DFT results

β-Ga<sub>2</sub>O<sub>3</sub>, Si-Fe pair (Si<sub>Ga</sub>–Fe<sub>Ga</sub>), charge +1, spin 5/2, on the Ga site with 4 O at a mean 1.84 Å and the Ga site with 6 O at a mean 2.00 Å, about Cs symmetry, nucleus: O with 2 Ga at 1.84 Å and 1 Fe at 1.96 Å, 1.96 Å from the atom with the most spin; PBEsol on HSE06 geometries; isotropic ¹⁷O hyperfine coupling a: -17.3 MHz; axial ¹⁷O hyperfine coupling b (A∥ = a + 2b): -1.51 MHz; quadrupole coupling eQVzz/h of ¹⁷O: 5.35 MHz; net spin on the atom (in its Voronoi cell): 0.154 electrons
monoclinic ZrO2 in P21/c, Si on Zr's site next to Ta on Zr's site, charge 0, spin 1/2, about C1 symmetry, nucleus: O with 1 Si at 1.69 Å and 2 Zr at 2.13 to 2.18 Å, 1.69 Å from the atom with the most spin; HSE (remark: this charge is never the stable one); isotropic ¹⁷O hyperfine coupling a: -35.8 MHz; axial ¹⁷O hyperfine coupling b (A∥ = a + 2b): -8.54 MHz; quadrupole coupling eQVzz/h of ¹⁷O: 2.42 MHz; field-gradient asymmetry η: 0.87; net spin on the atom (in its Voronoi cell): 0.051 electrons; net s spin on the atom (in its PAW sphere): 0.004 electrons
HfO2 in Pca21, F on O's site next to N on O's site, charge +1, spin 1/2, on the O site with 3 Hf at a mean 2.10 Å and the O site with 3 Hf at a mean 2.10 Å, about C1 symmetry, nucleus: O with 3 Hf at 2.03 to 2.15 Å, 2.81 Å from the atom with the most spin; PBEsol on HSE06 geometries (remark: the electron may be partly the host's own); isotropic ¹⁷O hyperfine coupling a: -8.33 MHz; axial ¹⁷O hyperfine coupling b (A∥ = a + 2b): -4.58 MHz; quadrupole coupling eQVzz/h of ¹⁷O: 1.70 MHz; net spin on the atom (in its Voronoi cell): 0.028 electrons
ordered Hf<sub>0.5</sub>Zr<sub>0.5</sub>O<sub>2</sub> in #7, vacancy-Ga pair (V<sub>O</sub>–Ga<sub>Hf</sub>), polar orthorhombic phase, Hf and Zr in alternate (001) planes, charge +2, spin 1/2, on the O site with 2 Hf and 1 Zr at a mean 2.11 Å, about C1 symmetry, nucleus: O with 1 Ga at 2.01 Å, 1 Zr at 2.32 Å and 1 Hf at 2.41 Å, with the most spin; DD-PBE0 on HSE06 geometries; isotropic ¹⁷O hyperfine coupling a: -49.1 MHz; axial ¹⁷O hyperfine coupling b (A∥ = a + 2b): -126 MHz; quadrupole coupling eQVzz/h of ¹⁷O: -13.2 MHz; net spin on the atom (in its Voronoi cell): 0.843 electrons
sapphire (Al<sub>2</sub>O<sub>3</sub>), Os replacing Al (Os<sub>Al</sub>), charge -2, spin 1/2, about C1 symmetry, nucleus: O with 3 Al at 1.75 to 1.86 Å and 1 Os at 2.28 Å, 2.28 Å from the atom with the most spin; HSE (remark: this charge is never the stable one); isotropic ¹⁷O hyperfine coupling a: -110 MHz; axial ¹⁷O hyperfine coupling b (A∥ = a + 2b): -12.3 MHz; quadrupole coupling eQVzz/h of ¹⁷O: 2.31 MHz; field-gradient asymmetry η: 0.62; net spin on the atom (in its Voronoi cell): 0.089 electrons; net s spin on the atom (in its PAW sphere): 0.012 electrons
rutile SnO<sub>2</sub>, Tc replacing Sn (Tc<sub>Sn</sub>), charge +2, spin 1/2, about D2h symmetry, nucleus: O with 3 Sn at 2.04 to 2.07 Å, 5.67 Å from the atom with the most spin, mean of 4 alike; DD-PBE0 on HSE06 geometries; isotropic ¹⁷O hyperfine coupling a: -0.45 MHz; axial ¹⁷O hyperfine coupling b (A∥ = a + 2b): -0.20 MHz; quadrupole coupling eQVzz/h of ¹⁷O: 6.65 MHz; net spin on the atom (in its Voronoi cell): 0.001 electrons
ZnO, Rh replacing Zn (Rh<sub>Zn</sub>), charge 0, spin 3/2, about C3v symmetry, nucleus: O with 4 Zn at 1.97 to 1.99 Å, 3.21 Å from the atom with the most spin; HSE; isotropic ¹⁷O hyperfine coupling a: -1.78 MHz; axial ¹⁷O hyperfine coupling b (A∥ = a + 2b): -0.57 MHz; quadrupole coupling eQVzz/h of ¹⁷O: 0.12 MHz; net spin on the atom (in its Voronoi cell): 0.009 electrons; net s spin on the atom (in its PAW sphere): 0.001 electrons; net p spin on the atom (in its PAW sphere): 0.004 electrons
zircon-type ZrSiO<sub>4</sub>, Y-N pair (Y<sub>Zr</sub>–N<sub>O</sub>), charge 0, spin 1, about Cs symmetry, nucleus: O with 1 Si at 1.62 Å, 1 Zr at 2.20 Å and 1 Y at 2.27 Å, 2.7 Å from the atom with the most spin; HSE; isotropic ¹⁷O hyperfine coupling a: -4.58 MHz; axial ¹⁷O hyperfine coupling b (A∥ = a + 2b): -1.55 MHz; quadrupole coupling eQVzz/h of ¹⁷O: -2.96 MHz; field-gradient asymmetry η: 0.77; net spin on the atom (in its Voronoi cell): 0.018 electrons; net s spin on the atom (in its PAW sphere): 0.001 electrons
α-quartz SiO<sub>2</sub> in #154, F-S pair (F<sub>i</sub>–S<sub>O</sub>), charge 0, spin 1/2, about C1 symmetry, nucleus: O with 2 Si at 1.61 to 1.62 Å, 3.19 Å from the atom with the most spin; DD-PBE0 on HSE06 geometries; isotropic ¹⁷O hyperfine coupling a: -6.05 MHz; axial ¹⁷O hyperfine coupling b (A∥ = a + 2b): -1.43 MHz; quadrupole coupling eQVzz/h of ¹⁷O: -5.55 MHz; net spin on the atom (in its Voronoi cell): 0.013 electrons
MgO in Fm-3m, B on Mg's site next to B on Mg's site, charge +1, spin 1/2, about C2 symmetry, nucleus: O with 6 Mg at 2.01 to 2.13 Å, 4.05 Å from the atom with the most spin, mean of 2 alike; PBEsol on HSE06 geometries (remark: this charge is never the stable one); isotropic ¹⁷O hyperfine coupling a: -1.66 MHz; axial ¹⁷O hyperfine coupling b (A∥ = a + 2b): -0.41 MHz; quadrupole coupling eQVzz/h of ¹⁷O: -0.26 MHz; net spin on the atom (in its Voronoi cell): 0.002 electrons
InGaZnO<sub>4</sub> in #10, F-Li pair (F<sub>i</sub>–Li<sub>Zn</sub>), Ga and Zn ordered in rows, charge -1, spin 1/2, about C1 symmetry, nucleus: O with 2 Ga at 1.82 to 2.14 Å and 1 Zn at 2.12 Å, with the most spin; DD-PBE0 on HSE06 geometries; isotropic ¹⁷O hyperfine coupling a: -40.8 MHz; axial ¹⁷O hyperfine coupling b (A∥ = a + 2b): -113 MHz; quadrupole coupling eQVzz/h of ¹⁷O: -10.9 MHz; net spin on the atom (in its Voronoi cell): 0.703 electrons
rutile GeO<sub>2</sub> in #136, Ga replacing Ge (Ga<sub>Ge</sub>), charge 0, spin 1/2, about Cs symmetry, nucleus: O with 3 Ge at 1.89 to 1.90 Å, 2.64 Å from the atom with the most spin, mean of 2 alike; PBEsol on HSE06 geometries; isotropic ¹⁷O hyperfine coupling a: -1.57 MHz; axial ¹⁷O hyperfine coupling b (A∥ = a + 2b): -5.82 MHz; quadrupole coupling eQVzz/h of ¹⁷O: 7.09 MHz; net spin on the atom (in its Voronoi cell): 0.034 electrons
hafnon (HfSiO<sub>4</sub>), vacancy-Ti pair (V<sub>O</sub>–Ti<sub>Hf</sub>), charge +1, spin 1/2, about Cs symmetry, nucleus: O with 1 Si at 1.62 Å, 1 Ti at 2.07 Å and 1 Hf at 2.29 Å, 2.07 Å from the atom with the most spin, mean of 2 alike; DD-PBE0 on HSE06 geometries; isotropic ¹⁷O hyperfine coupling a: 5.11 MHz; axial ¹⁷O hyperfine coupling b (A∥ = a + 2b): -0.59 MHz; net spin on the atom (in its Voronoi cell): 0.004 electrons